Computed values

With r²SCAN, we obtain for N at the Σ9 (221)[1-10] symmetric tilt grain boundary in fcc Rh (interstitial, 2.31 solute atoms per nm²) a min. N-Rh interatomic distance, d_min of 1.99 angstrom, a Bader charge qB of the N impurity of -0.83 e and a Δδn (normal expansion, relative to clean GB) of 0.10 angstrom.